| Crystal | Symmetry | Method | Lowest IR-active phonon frequency [cm-1] |
|---|---|---|---|
| infinite-layer CaCuO2 | - | derived from displacements and Berry phases for the dielectric response (r2SCAN+U) | 170 |
| Fe2WO6 | P42/mnm | derived from displacements and Berry phases for the dielectric response (r2SCAN+U) | 44 |